{"formula": "amorphous Si₃N₄ at surface coverages of 4.3 nm⁻² for NH₂ and 4.3 nm⁻² for NH", "case": "band of the symmetric N-H stretch of NH2 bonded to Si (2 modes per cell) at the reacting site before the step N-H* + Hf(NMe2)4 → N-Hf(NMe2)3* + HNMe2, A_cell = 1.2 nm²", "xc": "rev-vdW-DF2", "remark": "such values missed their lab check in r2SCAN+rVV10; one small patch, and a learned potential made the glass", "intensity-weighted harmonic frequency ΣI_iω_i/ΣI_i [1/cm]": 3383}
{"formula": "a-Si:H with C_H = 10 at.% (simulation cell: H₁₂Si₁₀₈)", "case": "reaction Si-H + H2S → Si-SH + H2 of one molecule with one Si-H bond, 3 typical bonds, averaged", "xc": "r2SCAN+rVV10", "remark": "this method missed its lab check on reaction energies; a learned potential made the glass; some cells of the glass have a lower form", "E_products − E_reactants (free molecule and empty glass as reactants, byproduct removed to the gas phase) [eV]": -0.12}
{"formula": "gaseous RhCp(OH2)", "case": "name: aqua(cyclopentadienyl)rhodium", "xc": "binary-encounter-Bethe (BEB) theory on G0W0 levels//ωB97X-D3(BJ)", "remark": "not checked against measurements", "total electron impact ionisation cross-section at 8 eV [Å²]": 0.803, "total electron impact ionisation cross-section at 10 eV [Å²]": 2.53, "total electron impact ionisation cross-section at 12 eV [Å²]": 4.36, "total electron impact ionisation cross-section at 15 eV [Å²]": 7.41, "total electron impact ionisation cross-section at 20 eV [Å²]": 12.2, "total electron impact ionisation cross-section at 30 eV [Å²]": 18.8}
{"formula": "ordered In₀.₅Al₀.₅P", "sg": "P4̄m2", "case": "germanium-on-phosphorus substitution, using elemental reference phases for the atomic chemical potentials", "xc": "r2SCAN with HSE06 band edges", "remark": "not checked against measurements", "defect formation energy at mid-gap [eV]": 1.71, "favoured charge state with the Fermi energy at the middle of the band gap [e]": -1}